DFT results

Compound; Symmetry; Theory; Remark; Result
Fe3Zn3As4; Pmc21, no. 26; r2SCAN+rVV10; -; mean atomic volume 17 Å^3/atom
Sn2SiO4; P-1; r2SCAN+rVV10; -; mean atomic volume 16 Å^3/atom
Pb2PoS; R-3m, no. 166; r2SCAN; -; "crystal density 8.55 g/cm³; formation energy ΔEcp relative to the most competing phases 75 meV atom⁻¹; E_coh 3.13 eV/atom"
Ga9O8; C2/m, no. 12; r2SCAN; -; "crystal density 5.82 g/cm³; E_coh 4.37 eV/atom; N(EF) 0.084 per eV per atom"
Ge2WO5; Cc, no. 9; r2SCAN; -; formation energy per atom -1.8 eV/atom
Mo2O3; P4/mbm, no. 127; r2SCAN; -; mean atomic volume 13 Å^3/atom
Cr2GeC MAX phase; -; r2SCAN; -; total magnetic moment per atom 0.0 μB per atom
LiMnP; P4/nmm, no. 129; r2SCAN; -; "energy lowering from the most stable collinear to a spiral spin structure 0.0 meV per magnetic atom; fractional lowering of the spin-twist energy by competing exchange 75 %; spin-spiral turn angle between the closest neighbors that turn, measured from collinear alignment 0.00 deg; magnitude of the spin-spiral wave vector q 0 ° per nm"
CaMg3Te4; R-3m, no. 166; r2SCAN+rVV10; -; bulk modulus 49 GPa
Ba2IrO5; Pnma, no. 62; r2SCAN; -; "energy lowering from the most stable collinear to a spiral spin structure 0.0 meV per magnetic atom; spin-spiral turn angle between the closest neighbors that turn, measured from collinear alignment 0.00 deg; magnitude of the spin-spiral wave vector q 0 ° per nm"
Fe9P; P63/mmc; r2SCAN; -; "maximum atomic magnetic moment μ_max 2.85 μB; μ0M 2.29 T; unsigned degree of spin polarisation at EF 20 %; energy change from FM to the most stable non-FM ordering 27 meV per magnetic atom"
MgVSiO4; Pnma, no. 62; HSE06; -; computed Eg^dir 3.68 eV
SrTiO; P4/nmm; r2SCAN; -; "crystal density 4.61 g/cm³; formation energy ΔEcp relative to the most competing phases 191 meV atom⁻¹; E_coh 4.92 eV/atom; N(EF) 0.35 per eV per atom"
Zr2CuSi; C2/m, no. 12; r2SCAN; -; mean atomic volume 18 Å^3/atom
Cr2UO6; P-31m; HSE06; -; computed Eg^dir 2.74 eV
W2Be2C3; P63/mmc, no. 194; r2SCAN; -; mean atomic volume 9 Å^3/atom
SrSnNbN3; Pnma, no. 62; r2SCAN; -; mean atomic volume 19 Å^3/atom
Cr2PoTe2; C2/c, no. 15; r2SCAN; -; "crystal density 7.10 g/cm³; formation energy ΔEcp relative to the most competing phases 4 meV atom⁻¹; E_coh 3.11 eV/atom; N(EF) 0.25 per eV per atom"
FeIr2B; P-6m2; r2SCAN; -; bulk modulus 273 GPa
LiRuO3; R3c, no. 161; r2SCAN; -; bulk modulus 160 GPa
Th5CdAs4; I4/m, no. 87; r2SCAN+rVV10; -; bulk modulus 98 GPa
Be2Ni5Mn4Al2Ge5O24; P1, no. 1; r2SCAN; -; computed bandgap 1.9 eV
Mn4WN5; I-4, no. 82; r2SCAN; -; total magnetic moment per atom 0.0 μB per atom
GdBi3O6; C2/c, no. 15; r2SCAN+rVV10; -; "maximum atomic magnetic moment μ_max 6.87 μB; μ0M 0.00 T; energy change from FM to the most stable non-FM ordering -1 meV per magnetic atom"
(001) Sb4Po4SeS surface; P2/m, no. 10; r2SCAN+D4; -; ionization potential (IP) 4.6 eV
Co2NiP; I-4; r2SCAN+rVV10; the magnetic order is undecided; total magnetic moment per atom 0.3 μB per atom
FePd2; I4/mmm, no. 139; r2SCAN; -; "maximum atomic magnetic moment μ_max 3.35 μB; μ0M 1.07 T; unsigned degree of spin polarisation at EF 59 %; energy change from FM to the most stable non-FM ordering 28 meV per magnetic atom"
Fe2Ga2Ge3; C2/m, no. 12; r2SCAN; -; "maximum atomic magnetic moment μ_max 2.77 μB; μ0M 0.48 T; unsigned degree of spin polarisation at EF 33 %"
Gd2Ni2O5; Pbam; r2SCAN+U; -; formation energy per atom -2.5 eV/atom
CuInSnGeAs4; I-4, no. 82; HSE06 with spin-orbit coupling; -; "HSE06 direct–fundamental gap difference including SOC 0.00 eV; decrease in the HSE06 bandgap on including SOC 0.10 eV"
Fe3O3(OH)3·H2O; P21, no. 4; r2SCAN+U+rVV10; -; mean atomic volume 8 Å^3/atom
V2ZnSi3; P4/mmm; r2SCAN; -; "maximum atomic magnetic moment μ_max 1.47 μB; μ0M 0.00 T; unsigned degree of spin polarisation at EF 0.00 %; energy change from FM to the most stable non-FM ordering -74 meV per magnetic atom"